Simulation summary

According to GGA-PBEsol, the band of the C-C stretch of CH3 bonded to C (mixed with the rock of CH3 bonded to C; skeletal bend at C bonded to three C and O; the higher in wavenumber of 2 such; 2 modes per cell) at the reacting site after the step O-HfCl3* + tBuOH → O-HfCl2(OtBu)* + HCl (earlier: HfCl4 binds at O-H and loses Cl as HCl) on α-cristobalite SiO2(101) surface with 4.9 single silanol groups per nm² (1.6 nm² supercell) (remark: such values missed their lab check in r2SCAN+rVV10; the product may have lower forms) has an intensity-weighted centroid of the harmonic frequencies of 1229 cm⁻¹.